Simulation summary

* amorphous Al2O3 with 7.2 OH per nm², reaction O-H* + ZnEt2 → O-ZnEt* + C2H6 (ZnEt2 = diethylzinc) at a full inhibitor layer of (dimethylamino)trimethylsilane (bound by SiMe3(NMe2) + H* → SiC3H9* + C2H7N; 2.7 per nm²), 1.11 nm² cell: ωB97M-V//r²SCAN+rVV10 (remark: not checked against measurements; one patch of a glass that a learned potential made; the slab has a lower form) apparent activation energy relative to the separated reactants 0.03 eV, activation barrier from the adsorbed state 0.84 eV, E<sub>TS</sub>(inhibited) − E<sub>TS</sub>(uninhibited), each at its best site 0.59 eV, reaction energy from the separated reactants to the adsorbed products -1.75 eV, ΔE, separated reactants → separated products -1.38 eV
* bare W(110) surface, reaction [C8H20NSi]* + HfCl4 → Cl* + [C8H20NSi]HfCl3* at a full inhibitor layer of (tert-butyl)(dimethylamino)dimethylsilane (bound by SiMe2(tBu)(NMe2) → SiC8H20N* + ½ H2; 2.0 per nm²), lateral cell area: 1.48 nm²: optB88-vdW//r²SCAN+rVV10 (remark: not checked against measurements; an unconfirmed saddle) apparent activation energy relative to the separated reactants 0.65 eV, activation barrier from the adsorbed state 1.31 eV
* bare Pt(111) surface, reaction [C4H10O3P]* + Ru(tmm)(CO)3 → [C4H10O3P]Ru(tmm)(CO)2* + CO (Ru(tmm)(CO)3 = tricarbonyl(trimethylenemethane)ruthenium) at a full inhibitor layer of butylphosphonic acid (bound by BuPO3H2 → PC4H10O3* + ½ H2; 4.8 per nm²), lateral cell area: 1.67 nm²: rev-vdW-DF2//r²SCAN+rVV10 (remark: not checked against measurements; an unconfirmed saddle) apparent activation energy relative to the separated reactants 1.40 eV, activation barrier from the adsorbed state 1.70 eV
* a-HfO<sub>2</sub> slab with 6.7 surface OH per nm², reaction O-H* + HfCp(NMe2)3 → O-Hf(C5H5)(NMe2)2* + HNMe2 (HfCp(NMe2)3 = (cyclopentadienyl)tris(dimethylamido)hafnium) at a full inhibitor layer of 1-octanethiol (bound by OctSH + OH* → C8H17S* + H2O; 4.2 per nm²), less one molecule per cell,, lateral cell area: 1.19 nm²: HSE06-D3(BJ)//r²SCAN+rVV10 (remark: not checked against measurements; a surface atom is drawn up, over an unknown barrier; one patch of a glass that a learned potential made; the top may be a constrained point on the way into the layer) apparent activation energy relative to the separated reactants 1.39 eV, E<sub>TS</sub>(inhibited) − E<sub>TS</sub>(uninhibited), each at its best site 3.14 eV
* Si<sub>0.5</sub>Ge<sub>0.5</sub>(100):OH,H with OH on Si and H on Ge in each dimer, alternating sides along the row, reaction MoO2Cl2 → MoOCl2(H)* + O* (in which the surface's Si-Ge bond parts, with what it took from the surface in brackets, with further changes of bonds), lateral cell area: 1.22 nm²: HSE06-D3(BJ)//r²SCAN+rVV10 with a ωB97M-V cluster correction (remark: r2SCAN+rVV10 missed its lab check on barriers; one random arrangement of the alloy) apparent activation energy relative to the separated reactants 0.32 eV
* bare Cu(111) surface, reaction Ru(tmm)(CO)3 → Ru(tmm)(CO)2* + CO* (Ru(tmm)(CO)3 = tricarbonyl(trimethylenemethane)ruthenium) at a full inhibitor layer of butyltrihydroxysilane (bound by Si(nBu)(OH)3 → SiC4H11O3* + ½ H2; 5.4 per nm²), less one molecule per cell,, lateral cell area: 1.48 nm²: r²SCAN+rVV10 (remark: not checked against measurements; a lower path may exist; a surface atom is drawn up, over an unknown barrier; from a constrained structure, not a true saddle; the inhibitors move aside, over an unknown barrier; the reference layer relaxed to a lower form) apparent activation energy relative to the separated reactants 3.85 eV, activation barrier from the adsorbed state 4.27 eV, E<sub>TS</sub>(inhibited) − E<sub>TS</sub>(uninhibited), each at its best site 4.47 eV
* clean TiN (100) facet, reaction [C4H9S]* + Ru(EtCp)(NC4H4) → EtCp* + [C4H9S]Ru(NC4H4) (Ru(EtCp)(NC4H4) = (ethylcyclopentadienyl)(pyrrolyl)ruthenium) at a full inhibitor layer of butanethiol (bound by BuSH → C4H9S* + ½ H2; 5.6 per nm²), lateral cell area: 1.78 nm²: rev-vdW-DF2//r²SCAN+rVV10 (remark: not checked against measurements; from a constrained structure, not a true saddle; the reference layer relaxed to a lower form) apparent activation energy relative to the separated reactants 8.40 eV
* Cu2O(100) with 5.6 bridging OH per nm² (a model of copper's native oxide), reaction O-H* + HfCl4 → O-HfCl3* + HCl at a full inhibitor layer of bis(dimethylamino)dimethylsilane (bound by SiMe2(NMe2)2 + H* → SiC4H12N* + C2H7N; 1.4 per nm²), less one molecule per cell,, 1.43 nm² cell: rev-vdW-DF2//r²SCAN+rVV10 (remark: not checked against measurements; from a constrained structure, not a true saddle; the true top may be higher) apparent activation energy relative to the separated reactants -0.83 eV, activation barrier from the adsorbed state 0.60 eV, E<sub>TS</sub>(inhibited) − E<sub>TS</sub>(uninhibited), each at its best site -0.32 eV